First-principles data

| crystal | case | functional | remark | ΔE_B(C 1s) relative to gas-phase TMIn (C bound to 3 H and In) [eV] |
|---|---|---|---|---|
| a-SiO2 functionalized with OH at 4.1 groups/nm² | C atom (in CH3In; bonded to 3 H and In) of the adsorbed product of the step O-H* + O-InMe2* → (O)2InMe* + CH4 (earlier: InMe3 binds at O-H and loses Me as CH4), adsorption density 0.69 nm⁻² | PBEsol ΔSCF on r²SCAN+rVV10 geometries | not checked against measurements; one small patch, and a learned potential made the glass; the surface is metastable, as it has a lower form; the product may have lower forms | 1.11 |